Calculated properties

1. Si1 Ti1 in Pnma, interstitial Br (Brᵢ) diffusion, Br on the Si site with that atom kicked out in the ground state, at the highest saddle point for 3D diffusion, where Br has 6 Ti and 4 Si neighbors and host Si is off-lattice: r2SCAN vibrational energy ħω of Br in the fixed host (lowest of three modes) 21 meV, vibrational energy ħω of Br in the fixed host (middle of three modes) 23 meV, vibrational energy ħω of Br in the fixed host (highest of three modes) 26 meV